Simulation summary

| crystal | symmetry | system | functional | result | measured |
|---|---|---|---|---|---|
| (100)-oriented orthorhombic Cu1 Fe1 Pd3 surface | Cmcm | 7.8 Å film | r2SCAN | net magnetic moment μ 0.87 μ_B/atom | - |
| tetragonal Hf1 N2 O1 Zr1 | I4mm | - | RPA@r²SCAN | ΔH_mix relative to Hf2N2O (I4/mmm) and Zr2N2O (I4/mmm) 0.343 meV atom⁻¹ | - |
| orthorhombic Hf3 Se1 | Cmcm | - | PET-OMat-S (machine-learned potential) | volume per atom 20.2 Å³ per atom | - |
| triclinic bismuth tetratitanate (Bi2Ti4O11) | P-1 | - | DSH | calculated width of the largest electronic gap close to EF 4.396 eV; calculated electronic gap between occupied and empty levels 4.396 eV | Bi2Ti4O11 (monoclinic, C2/c): optical gap 3.24 eV (powder, UV-Vis diffuse reflectance) |